BaInBi4 (F-43m) by DFT-r2SCAN → reflectance at 589 nm 62.93 %, refractive index at 589 nm 2.464, extinction coefficient at 589 nm 3.820, refractive index at 193 nm 0.609, extinction coefficient at 193 nm 1.771
Se8Te3O (C2) by DFT-HSE06 → reflectance at 589 nm 51.08 %, refractive index at 589 nm 5.445, extinction coefficient at 589 nm 1.728, refractive index at 193 nm 1.167, extinction coefficient at 193 nm 1.596
Ni4Hg3Ge (Fmmm) by DFT-PBEsol → reflectance at 589 nm 47.84 %, refractive index at 589 nm 2.510, extinction coefficient at 589 nm 2.632, refractive index at 193 nm 1.130, extinction coefficient at 193 nm 2.218
Ba3SiO5 (P-43m) by HSE06+BSE → reflectance at 589 nm 10.35 %, refractive index at 589 nm 1.949